At the r²SCAN+D3(BJ) level, the neutral Pt_{Te} defect (site 2 of 2) in Pt2Se3Te in P1, #1 (36-atom simulation cell, with respect to the elemental phases) shows a ΔEf of 1.10 eV. According to LDA, a (101) film of Rh5Zn (about 10 Å thick ({331} on the underlying cubic axes), with Co for the outermost Rh) has a net magnetic moment μ of 0.36 Bohr magnetons per atom. According to HSE06, Ca6Sr in R-3, #148 has a density of states N(E) averaged over approximately EF ± 0.4 eV of 1.091 states/eV per atom. According to r²SCAN+D3(BJ)-ATM, the (100) face of Sc5SiTe4 in I4/m, #87 (9.1 Å thick) has a work function of 3.27 eV. At the GAM level, BaSr2Te2S in C2/c shows a direction-averaged hole mass mh (harmonic mean) of 0.457 m0 and a mixing energy relative to BaSr2S3 and BaSr2Te3 in the C2/c structure of 47.92 meV/atom. According to r²SCAN-L, HfNTi in P3m1, #156 has a density of states N(E) averaged over approximately EF ± 0.4 eV of 0.725 states/eV per atom. According to r²SCAN+D3(BJ), a 2D slab of Hf2S5SeSn in Cm, #8 (1 layer thick) has an ionization potential of 6.57 eV. At the r2SCAN level, the Cd_{Al} defect (site 2 of 4) in Al8Mo3 in C2/m, #12 (1/24 substitution) shows a unit cell dimension a of 9.232 Å, a lattice constant b of 3.645 Å, a lattice parameter c of 10.02 Å, an average distance from the dopant site to its 12 nearest neighbors of 2.802 Å and a per-atom volume change ΔV/V0 of 0.917 %. At the SevenNet-l3i5 (machine-learned potential) level, Ga4La9 in I4/m, #87 shows a volume per atom of 31.1 Å³/atom. At the PBEsol level, Ag4GaMg4Zn7 in Immm, #71 (pair arrangement: intermediate) (remark: doubtful) shows a pair interaction energy (negative = attractive) of -0.005 eV. According to PBEsol, the neutral V_{Cu} defect (8-fold site) in Cu3Sr5 in Fmmm, #69 (Cu-rich environment, 32 atoms per supercell) (remark: doubtful: it relaxed to a cell whose proportions differ from the given one's by over 8%) has a ΔEf of 0.22 eV. At the r2SCAN level, La2Ir4Sn3Ge in P-4m2 shows a density of states N(E) averaged over approximately EF ± 0.4 eV of 0.517 states/eV per atom.